First-principles data

NH2/NH-terminated β-Si3N4(0001) (6.0 NH2 nm⁻², 6.0 NH nm⁻²), band of the symmetric N-H stretch of weakly hydrogen-bonded NH2 bonded to Si (one mode per cell) at the reacting site before the step N-H* + SiHCl3 → N-SiHCl2* + HCl, lateral cell size 1.5 nm² by GGA-PBEsol (remark: not checked against measurements; rough, from few k-points) => infrared intensity (per cell, summed over both in-plane directions) 230 km/mol
α-cristobalite SiO2(101) with 4.9 single silanols per nm², band of the O-H stretch of hydrogen-bonded OH bonded to Si (mixed with the O-H stretch of hydrogen-bonded OH bonded to Ge; the lower in wavenumber of 2 such; one mode per cell) at the reacting site before the step Ge-O-H* + Hf(NMe2)4 → Ge-O-Hf(NMe2)3* + HNMe2 (earlier: GeCl4 binds at O-H and loses Cl as HCl, then H2O replaces the grafted group's Cl with OH, releasing HCl (three times)), 1.6 nm² cell by rev-vdW-DF2 (remark: not checked against measurements) => infrared intensity (per cell, field normal to the surface) 93 km/mol
hydroxylated α-Al2O3(0001), with 15.3 bridging OH per nm², band of the O-H stretch of weakly hydrogen-bonded OH bonded to two Al (the higher in wavenumber of 2 such; one mode per cell) at the reacting site before the step O-SiMe3* + AlMe3 → O-AlMe2* + SiMe4 (earlier: SiMe3(NMe2) binds at O-H and loses NMe2 as HNMe2), 1.4 nm² cell by r²SCAN+rVV10 (remark: not checked against measurements) => infrared intensity (per cell, field normal to the surface) 57 km/mol
Si(100)-(2×1), with one H on each dimer atom, band of the rock of CH3 bonded to O (4 modes per cell) at the reacting site after the step Si-H* + Si(nPr)(OMe)3 → Si-Si(nPr)(OMe)2* + MeOH, 1.2 nm² cell by r²SCAN+rVV10 (remark: not checked against measurements; the product may have lower forms) => infrared intensity (per cell, field normal to the surface) 1.6 km/mol
amorphous InGaZnO4 with 6.9 OH per nm², band of the bend of OH bonded to Ga and In (mixed with the bend of OH bonded to two Zn; the 3rd highest in wavenumber of 4 such; one mode per cell) at the reacting site after the step O-H* + O-WF5* → (O)2WF4* + HF (earlier: WF6 binds at O-H and loses F as HF), 1.2 nm² cell by rev-vdW-DF2 (remark: not checked against measurements; one small patch, and a learned potential made the glass; the product may have lower forms) => infrared intensity (per cell, field normal to the surface) 4.5 km/mol
Mo(110) (clean), band of the rock of CH3 bonded to In and Mo (mixed with the Mo-C stretch of CH3 bonded to In and Mo; the lower in wavenumber of 2 such; one mode per cell) at the reacting site after the step InMe3 → InMe2* + Me*, lateral cell size 1.1 nm² by rev-vdW-DF2 (remark: not checked against measurements; the product may have lower forms) => infrared intensity (per cell, field normal to the surface) 2.2 km/mol
clean germanium (100) surface with p(2×2) dimer buckling, band of the symmetric C-H stretch of CH2 bonded to C and N (the lower in wavenumber of 2 such; one mode per cell) at the reacting site after the step Hf(NEtMe)4 → Hf(NEtMe)3* + NEtMe*, lateral cell size 1.3 nm² by GGA-PBEsol (remark: not checked against measurements; another conformer than in r2SCAN+rVV10; the product may have lower forms; rough, from few k-points) => infrared intensity (per cell, summed over both in-plane directions) 46 km/mol
Ru(0001) (clean), band of the bend of CH bonded to two C and Co (the 5th highest in wavenumber of 6 such; 2 modes per cell) at the reacting site after the step CoCp(CO)2 → Co(C5H5)(CO)* + CO*, lateral cell size 1.0 nm² by rev-vdW-DF2 (remark: not checked against measurements; the product may have lower forms) => infrared intensity (per cell, field normal to the surface) 0.3 km/mol